Computed values

Crystal  Space group  Theory  Theoretical least direct gap [eV]  Theoretical band gap with spin-orbit coupling [eV]
MgSc3ZrN5  Cm  HSE06  2.23  1.36